Computed values

HSE06 run on sulvanite Cu3NbSe4 (P-43m) finished: formation energy = -0.67 eV per atom
r2SCAN+rVV10 run on orthorhombic CsSrI3 (cesium strontium iodide) (Cmcm, no. 63) finished: formation energy = -1.91 eV per atom
r2SCAN run on RuAsTe (P21/c) finished: formation energy = -0.47 eV per atom
r2SCAN run on tetragonal SnBe2GeSb4 (I-4, no. 82) finished: formation energy = -0.01 eV per atom
PBEsol run on Y3SiN (P4/mbm) finished: formation energy = -1.08 eV per atom
r2SCAN run on cubic Ir3Ge7 (Im-3m, no. 229) finished: formation energy = -0.23 eV per atom
r2SCAN run on tetragonal Pd12Th3Dy (P4/mmm, no. 123) finished: formation energy = -0.97 eV per atom
r2SCAN+rVV10 run on orthorhombic MnBa2Te3 (Pnma, no. 62) finished: formation energy = -1.62 eV per atom
r2SCAN run on hexagonal MoCaN2 (P63/mmc, no. 194) finished: formation energy = -1.08 eV per atom
r2SCAN+U run on orthorhombic MnNb2O6 (manganese niobate) (Pbcn, no. 60) finished: formation energy = -2.86 eV per atom
r2SCAN run on Li11TiBi5 (Cm) finished: formation energy = -0.55 eV per atom
r2SCAN run on monoclinic NbUCsO6 (P21/c, no. 14) finished: formation energy = -3.03 eV per atom
r2SCAN run on orthorhombic Co2CaO4 (Pnma, no. 62) finished: formation energy = -1.91 eV per atom
HSE06+D3 run on BiAsS3 (P21/c) finished: formation energy = -0.26 eV per atom
r2SCAN+U+rVV10 run on RbCuO (I4/mmm) finished: formation energy = -1.11 eV per atom
r2SCAN0 run on baddeleyite-type scandium oxyfluoride finished: formation energy = -4.19 eV per atom
PBEsol run on LaPdSn (Pnma) finished: formation energy = -0.93 eV per atom
HSE06 run on tetragonal Hg2TlCsSe4 (I-42m, no. 121), NM calculation finished: formation energy = -0.42 eV per atom
r2SCAN run on LaTaN3 (C2/m) finished: formation energy = -1.34 eV per atom
r2SCAN run on trigonal AlInAg2O4 (P-3m1, no. 164) finished: formation energy = -1.62 eV per atom
HSE06 run on tetragonal Zr2CaBaO6 (I4mm, no. 107) finished: formation energy = -3.35 eV per atom
r2SCAN+rVV10 run on tetragonal Zn2CdMgSe4 (I-4, no. 82) finished: formation energy = -0.95 eV per atom
r2SCAN run on trigonal ZrLaSbO6 (P312, no. 149) finished: formation energy = -2.92 eV per atom
r2SCAN run on orthorhombic ZrY2O5 (Cmc21, no. 36) finished: formation energy = -3.81 eV per atom